Q: What does r2SCAN+U shifted to the HSE06 gap give for Na6NiF8 (space group #225)?
A: The onset of direct absorption at 10 per μm is 8.17 eV, the direct absorption at 589 nm is 0.00 per μm and the efficiency of an ideal solar cell 0.5 μm thick by direct absorption is 0.0 %.

Q: What does DFT (r2SCAN) give for SrIr2Zn9 (space group I41/amd)?
A: The volume is 16 Å³/atom.

Q: What does r2SCAN+U give for Cs3MnF7 (space group #127)?
A: The bulk modulus is 27 GPa.

Q: What does r2SCAN shifted to the HSE06 gap give for YCuSnSe2S (space group Cmcm)?
A: The calculated onset above band gap is 0.23 eV, the onset of direct absorption at 10 per μm is 2.56 eV, the direct absorption at 589 nm is 0.00 per μm and the efficiency of an ideal solar cell 0.5 μm thick by direct absorption is 15.6 %.

Q: What does DFT (r2SCAN) give for Ca2Pd4Sb3As (space group #115)?
A: The states at the Fermi level per eV per atom of its element (Ca 3d) is 0.27, the states at the Fermi level per eV per atom of its element (Pd 4d) is 0.27, the states at the Fermi level per eV per atom of its element (Sb 5s) is 0.048, the states at the Fermi level per eV per atom of its element (Sb 5p) is 0.46, the states at the Fermi level per eV per atom of its element (As 4s) is 0.038 and the states at the Fermi level per eV per atom of its element (As 4p) is 0.42.

Task: estimate the DFT (r2SCAN) result for Ti2PtP2 (space group #194).
Answer: unscreened plasma energy of free electrons 2.49 eV, lowest plasmon 19.59 eV, sunlight absorbed by an opaque piece 46 %, daylight through a 10 nm film 26 %, width of hyperbolic range 0.00 eV and mean interband ε2 from 800 to 2500 nm 37

Q: What does DFT (r2SCAN) give for Ca2Ru2Ge2C (space group #12)?
A: The shear modulus is 53.2 GPa, the Young's modulus is 133 GPa, the Poisson ratio is 0.25, the density is 5.76 g/cm³, the hydrostatic bulk modulus is 87.5 GPa and the universal anisotropy index is 0.37.

Q: What does r2SCAN+rVV10 give for Ta2CTe2 (space group P-3m1)?
A: The electrons per atom (filled shells, Te 5p) is 4.2 and the band centre from the Fermi level (filled shells, Te 5p) is -3.47 eV.

Task: estimate the r2SCAN+rVV10 result for Y6Sb5Te (space group C2/m) (remark: metallic, and in good metals electrons carry most of the heat).
Answer: bulk over shear modulus 1.57, longitudinal sound speed 4.54 km/s, transverse sound speed 2.66 km/s, mean sound speed 2.95 km/s, Debye temperature 285 K and minimum lattice thermal conductivity 0.58 W/(m K)

Task: estimate the DFT (r2SCAN) result for LiThAlSi2 (space group #119).
Answer: electrons per atom (filled shells, Th 6d) 3.0, band centre from the Fermi level (filled shells, Th 6d) -2.84 eV, electrons per atom (filled shells, Th 5f) 0.5, band centre from the Fermi level (filled shells, Th 5f) -1.64 eV, electrons per atom (filled shells, Al 3p) 2.1 and band centre from the Fermi level (filled shells, Al 3p) -4.14 eV

Q: What does r2SCAN+rVV10 shifted to the HSE06 gap give for CsTlHgBr6 (space group #149)?
A: The refractive index at 589 nm (across c) is 2.03 and the refractive index at 589 nm (along c) is 1.99.

Task: estimate the DFT (r2SCAN) result for InGa2Al (space group P4/mmm).
Answer: interband ε2 (3 eV) 3.9 and interband ε2 (5 eV) 0.92

Task: estimate the r2SCAN+rVV10 shifted to the HSE06 gap result for C15H11Br2MnN3 (space group #15).
Answer: refractive index at long wavelengths 1.85, electronic permittivity 3.44, refractive index at 589 nm 1.91, birefringence at long wavelengths 0.385, birefringence at 589 nm 0.440 and Abbe number 19

Task: estimate the DFT (r2SCAN) result for Ca3Ag2Sn4 (space group #12).
Answer: shear modulus 23.8 GPa, Young's modulus 61.6 GPa, Poisson ratio 0.29, density 5.65 g/cm³, hydrostatic bulk modulus 49.3 GPa and universal anisotropy index 1.2

Task: estimate the DFT (r2SCAN) result for Rh2B (space group #58).
Answer: elastic constant (C44) 52.7 GPa, elastic constant (C55) 136 GPa and elastic constant (C66) 59.2 GPa

Q: What does r2SCAN+rVV10 give for La4SnBi2Te (space group I-4m2)?
A: The mean Bader basin volume (La) is 25.2 Å³, the mean Bader basin volume (Sn) is 46.2 Å³, the mean Bader basin volume (Bi) is 46.6 Å³ and the mean Bader basin volume (Te) is 43.8 Å³.